Calculated properties

1. trigonal La3O4 (space group P-3m1): r²SCAN average volume per atom 19 A^3/atom
2. orthorhombic O6RhRu2 (space group Pnnm): r²SCAN average volume per atom 10 A^3/atom
3. monoclinic P2Se6Sr (space group C2/m): r²SCAN average volume per atom 30 A^3/atom
4. tetragonal Cu5InTe4 (space group P4/mmm): r2SCAN+rVV10 average volume per atom 25 A^3/atom